HSE06 predicts that Zr-site Cr in m-ZrO2 (total magnetic moment 1 μB for q = +1 and 2 μB for q = 0) (remark: the host also self-traps holes; such barriers missed their lab check, and real ones can be far lower) has a classical barrier to hole trapping by the defect in charge state 0, from configuration-coordinate curves of 0.01 eV and a ΔE_b for h⁺ capture (Marcus), initial charge state 0 of 0.02 eV.
PBEsol ΔSCF on r²SCAN+rVV10 geometries gives a C atom (in C7H11NZr; bonded to 3 H and N; one of 2 alike) of the adsorbed product of the step O-H* + O-Zr(C5H5)(NMe2)2* → (O)2Zr(C5H5)(NMe2)* + HNMe2 (earlier: ZrCp(NMe2)3 binds at O-H and loses NMe2 as HNMe2) on amorphous SiO2 with 4.1 OH per nm² (coverage 0.69 per nm²) (remark: not checked against measurements; one small patch, and a learned potential made the glass; the surface is metastable, as it has a lower form; the product may have lower forms) a C 1s binding energy shift with respect to C bound to 3 H and one N in gas-phase CpZr(NMe2)3 of 0.36 eV.
HSE06-D3(BJ)//r²SCAN+rVV10 gives an inhibitor layer of benzaldehyde (bound by benzaldehyde + H* → C7H7O*) on amorphous Si3N4 with 4.3 NH2 and 4.3 NH per nm² (1.16 nm² cell) (remark: r2SCAN+rVV10 missed its lab check on layers' densities and losses; one patch of a glass that a learned potential made; the slab has a lower form; this layer may not form) a coverage-dependent reaction energy per added molecule (0 to 0.9 molecules per nm²) of -1.19 eV, a coverage-dependent reaction energy per added molecule (0.9 to 1.7 molecules per nm²) of -1.05 eV, a coverage-dependent reaction energy per added molecule (1.7 to 2.6 molecules per nm²) of -0.89 eV, a coverage-dependent reaction energy per added molecule (2.6 to 3.4 molecules per nm²) of -0.96 eV, a coverage-dependent reaction energy per added molecule (3.4 to 4.3 molecules per nm²) of -0.90 eV and a coverage-dependent reaction energy per added molecule (4.3 to 5.2 molecules per nm²) of 0.80 eV.
G0W0 from r²SCAN + r²SCAN relaxation energies gives Se on O's site in rutile SnO2 in P42/mnm (remark: the host's gap may be too narrow; not converged with the cell's size; not checked against measurements) a trap level E_t − E_v (+1/0) of 1.47 eV.
r²SCAN+rVV10 gives an unsupported (010) nanosheet comprising 6 cationic layers of m-Hf0.5Zr0.5O2 (P21/c) (hafnium and zirconium occupying alternate planes, 1 HF added to each face of the 27 Å² cell) (remark: not checked against measurements) a surface energy per unit area (mean of both faces, relative to the crystal and free HF at 0 K) of 0.47 J/m^2, an energy with respect to the bulk monoclinic (P21/c) phase and isolated HF at 0 K of 129.8 meV per cation and a [E(slab + n HF) − E(bare slab) − n E(HF)]/n of -2.019 eV.
optB88-vdW//rev-vdW-DF2 gives Al(CH2CHCH2)(N(CH3)2) adsorbate on the Al/Ir-terminated (110) surface of IrAl (remark: the same calculation in rev-vdW-DF2 missed its lab check) a ΔE_form (ref. Al(s), CH4(g), NH3(g), H2(g)) of 1.77 eV.
a collision-limit estimate on ωB97M-V//PBE0-D3(BJ) gives the gas-phase reaction BBr3(SMe2) → BBr3 + Me2S (remark: not checked against measurements) a log10 of an upper bound on the high-pressure rate constant in s⁻¹ at 200 °C of 9.6, a log10 of an upper bound on the high-pressure rate constant in s⁻¹ at 300 °C of 11.1 and a log10 of an upper bound on the high-pressure rate constant in s⁻¹ at 400 °C of 12.2.
PBEsol on r²SCAN geometries predicts that Au solute in WN in Pm-3m (chemical potentials bounded by the elemental phases or spontaneous vacancy formation, competing compounds not considered) (remark: not checked against measurements) has a W-rich equilibrium activation enthalpy of interstitial diffusion, with its most stable site as the zero of energy of 4.38 eV and a N-rich equilibrium activation enthalpy of interstitial diffusion, with its most stable site as the zero of energy of 4.68 eV.
rev-vdW-DF2//r²SCAN+rVV10 gives the reaction Br(g) → Br(surface) on Al(110) + 13.3 Br/nm² (adsorbed on the bare surface) (simulation cell with a 0.90 nm² cross-section parallel to the surface) (remark: r2SCAN+rVV10 missed its lab check; a rebuilt layer, which a real surface needn't reach) a mean reaction energy between zero coverage and this coverage of -3.08 eV.
scalar-relativistic r²SCAN gives a neutral Cd atom interacting with a neutral Ta atom in vacuum (for the lowest-energy unrestricted determinant found) a 2M_S at R = 1 Å of 5, a 2M_S at R = 1.1 Å of 5, a 2M_S at R = 1.2 Å of 5, a 2M_S at R = 1.3 Å of 5, a 2M_S at R = 1.4 Å of 5 and a 2M_S at R = 1.5 Å of 5.
r²SCAN+rVV10 gives atomic O adsorbed on hydroxylated MgO(111), with 13.1 bridging OH per nm² (coverage 1.09 per nm², reacted: O2H (with OH from the surface, on Mg)) (remark: not checked against measurements; other products may be lower) an energy change on reactive adsorption of the gas-phase molecule (negative if exothermic) of -1.96 eV.
rev-vdW-DF2//PBE0-D3(BJ) gives the gas-phase reaction Al(N(CH3)2)Cl2 → Al(CH3NCH2)Cl2 + H (remark: not checked against measurements) a reaction enthalpy Δ_rH at T = 298 K of 375.1 kJ mol⁻¹.
r²SCAN predicts that an O atom (bonded to 3 In at 2.05 to 2.15 Å) in In2O3 in the amorphous state (no defects, quench #1) (remark: such values missed their lab check; a learned potential made the glass) has a ¹⁷O quadrupole coupling C_Q (eQV_zz/h) of 5.22 MHz and a quadrupole asymmetry parameter η of 0.32.
ωB97M-V//ωB97X-D3(BJ) gives gaseous OsOF2⁻ (doublet, anion of: difluorooxoosmium) a change in electronic energy from doublet to quartet of 0.35 eV.
r²SCAN gives the polar Pca2₁ phase of HfO2 with 3.12 cat.% Mg and compensating vacancies on 1.56% of O sites (single-domain (001) epitaxial film at -2% in-plane biaxial strain, single Hf31MgO63 SQS, 1 ∥ long axis, 3 ∥ polarization defined relative to the fluorite phase) (remark: not checked against measurements) a piezoelectric tensor element e33 of -0.49 C/m², a piezoelectric tensor element e31 of -0.84 C/m², a piezoelectric tensor element e32 of -1.39 C/m², a piezoelectric tensor element e15 of -0.06 C/m² and a piezoelectric tensor element e24 of 0.75 C/m².
r²SCAN+rVV10 gives pyridine on clean Mo(110) (non-dissociative adsorption, θ = 0.89 nm⁻²) a shortest interfacial C-Mo bond, adsorbate C to substrate Mo of 2.20 angstrom, a shortest interfacial N-Mo bond, adsorbate N to substrate Mo of 2.08 angstrom, a largest change in C–N bond distance upon adsorption of 0.074 angstrom, a largest change in C-C bond length on adsorption of 0.064 angstrom and a largest change in C–H bond distance upon adsorption of 0.026 angstrom.
BEEF-vdW on rescaled rev-vdW-DF2 geometries predicts that Ga in place of one Si atom 4.5 Å below the Si-terminated hexagonal MoSi2(10-11) surface (remark: the same calculation in rev-vdW-DF2 missed its lab check on pure metals) has a substitution energy of Ga for Si (Ga referenced to gas-phase GaH3 minus 3/2 H2, Si to solid Si) of -0.76 eV.
LAK + Boltzmann transport with a constant mean free path gives ScRuGe in P-62m (crystal structure from r2SCAN) (remark: not checked against measurements) a Δρ_⊥/ρ_0 (orbital, averaged over three axes, Bλ = 100 T·nm) of 0.91 %, a Δρ_⊥/ρ_0 (orbital, averaged over three axes, Bλ = 1000 T·nm) of 38 %, a longitudinal orbital MR (three-axis average, field × mean free path = 100 T nm) of 0.51 % and a longitudinal orbital MR (three-axis average, field × mean free path = 1000 T nm) of 17 %.
PBEsol on HSE06 geometries gives a C interstitial defect next to a substitutional B atom in Si (charge 0, spin 1/2, about C2v symmetry, nucleus: C with 1 B at 1.47 Å and 2 Si at 1.87 Å, part of the defect and with the most spin) an A_iso(¹³C) of 35.3 MHz, a dipolar ¹³C hyperfine coupling constant T (A∥ = a_iso + 2T) of 36.4 MHz and a local spin population from Voronoi analysis of 0.409 electrons.
RPBE//rev-vdW-DF2 gives surface decomposition of SiF2I2* to SiF2I* + I* on the Si termination of NiSi2(111) an energy of the activated complex relative to the reactant in the gas phase of 0.72 eV.
rev-vdW-DF2//r²SCAN+rVV10 gives the reaction Zn(OCH3)2* → Zn vacancy + Zn(OCH3)2(g) at a top Zn atom (originally bonded to 4 Cl) on (100) surface of δ-ZnCl2 (simulation cell with a 1.82 nm² cross-section parallel to the surface) (remark: not checked against measurements) an energy change on desorption of the etch product of 3.03 eV.
DD-RSH-CAM gives Cd-site Ti in hexagonal CdS (remark: this method missed its lab check on levels) a 300 K emission peak width (FWHM) for capture of a CBM electron by the +2 charge state of 0.47 eV.
r²SCAN + spin-orbit coupling + Boltzmann transport with a constant mean free path predicts that Sr3In4Pb in Cmcm (crystal structure from r²SCAN, cell edges a, b, c in order of increasing length) (remark: the same calculation in r2SCAN missed its lab check; the mean Hall coefficient's sign depends on the scattering that is assumed; so anisotropic that a polycrystal's value can lie far from the mean) has a normal Hall coefficient at 295 K (low field along a, negative for n-type conduction) of -48.6 ×10⁻¹⁰ m³/C, an ordinary R_H (B ∥ b, B → 0, 295 K) of -13.0 ×10⁻¹⁰ m³/C, an ordinary part of the weak-field Hall coefficient at 295 K for H//c (R_H < 0 if electron-like) of 31.4 ×10⁻¹⁰ m³/C and a direction-averaged ordinary low-field Hall coefficient R_H at 295 K (negative for electrons) of -10.1 ×10⁻¹⁰ m³/C.
CCSD(T)//ωB97X-D3(BJ) gives the gas-phase dissociative ionization e⁻ + InHEt → InEt⁺ + H + 2 e⁻ (remark: not checked against measurements) a thermochemical threshold at 0 K of 8.38 eV.